Calculated properties

When GeSiSe3 (space group #12) is calculated with r2SCAN+rVV10, the electron effective mass m* is 0.37 m_e.